Simulation summary

gas-phase reaction Rh(C5Me5)(CO)2 → Rh(CO)2 + C5Me5
functional: a collision-limit estimate on ωB97M(2)//PBE0-D3(BJ)
remark: not checked against measurements; far from the other functionals
log10 of an upper bound on the high-pressure rate constant in s⁻¹ (200 °C): -24.6
log10 of an upper bound on the high-pressure rate constant in s⁻¹ (300 °C): -16.8
log10 of an upper bound on the high-pressure rate constant in s⁻¹ (400 °C): -11.3

gas-phase reaction [Mg(OMe)2]2 → 2 Mg(OMe)2
functional: a collision-limit estimate on ωB97M-V//PBE0-D3(BJ)
remark: not checked against measurements
log10 of an upper bound on the high-pressure rate constant in s⁻¹ (200 °C): -13.1
log10 of an upper bound on the high-pressure rate constant in s⁻¹ (300 °C): -7.8
log10 of an upper bound on the high-pressure rate constant in s⁻¹ (400 °C): -4.1

gas-phase reaction Os(CO)4 → Os(CO)3 + CO
functional: a collision-limit estimate on r2SCAN-D4//PBE0-D3(BJ)
remark: not checked against measurements
log10 of an upper bound on the high-pressure rate constant in s⁻¹ (200 °C): -7.0
log10 of an upper bound on the high-pressure rate constant in s⁻¹ (300 °C): -2.6
log10 of an upper bound on the high-pressure rate constant in s⁻¹ (400 °C): 0.6

gas-phase reaction [La(NHMe)3]2 → 2 La(NHMe)3
functional: a collision-limit estimate on r2SCAN-D4//PBE0-D3(BJ)
remark: not checked against measurements
log10 of an upper bound on the high-pressure rate constant in s⁻¹ (200 °C): -2.3
log10 of an upper bound on the high-pressure rate constant in s⁻¹ (300 °C): 1.4

the gas-phase reaction MoCl5(PH3) → MoCl5 + PH3
functional: a collision-limit estimate on CCSD(T)//PBE0-D3(BJ)
remark: not checked against measurements
log10 of an upper bound on the high-pressure rate constant in s⁻¹ (200 °C): 10.5
log10 of an upper bound on the high-pressure rate constant in s⁻¹ (300 °C): 11.7
log10 of an upper bound on the high-pressure rate constant in s⁻¹ (400 °C): 12.6

gas-phase reaction WCl5(AsH3) → WCl5 + AsH3
functional: a collision-limit estimate on ωB97M-V//PBE0-D3(BJ)
remark: not checked against measurements; spin-orbit coupling is treated only roughly; at the collision or kT/h limit
log10 of an upper bound on the high-pressure rate constant in s⁻¹ (300 °C): 13.1

gas-phase reaction Cr(CO)5(NCMe) → Cr(CO)4(NCMe) + CO, NCMe: acetonitrile
functional: a collision-limit estimate on ωB97M-V//PBE0-D3(BJ)
remark: not checked against measurements
log10 of an upper bound on the high-pressure rate constant in s⁻¹ (200 °C): 2.8
log10 of an upper bound on the high-pressure rate constant in s⁻¹ (300 °C): 5.6
log10 of an upper bound on the high-pressure rate constant in s⁻¹ (400 °C): 7.5